Task: estimate the HSE06 result for rhombohedral Ru<sub>2</sub>Pt<sub>3</sub> (space group R-3m, #166) (+1.6% biaxial strain parallel to (0001)).
Answer: calculated VBM–CBM gap 0.0 eV

Q: What does r2SCANh give for In4As2NP (space group Cm)?
A: The calculated VBM–CBM gap is 0.2 eV.

Task: estimate the HSE06 result for monoclinic RbNaZnS<sub>2</sub> (space group C2/c, #15) (at the lattice parameters of CsNaZnS<sub>2</sub>).
Answer: calculated VBM–CBM gap 3.2 eV

Q: What does HISS give for tetragonal AuCd<sub>2</sub>InS<sub>4</sub> (space group I-42m, #121)?
A: The calculated VBM–CBM gap is 1.6 eV.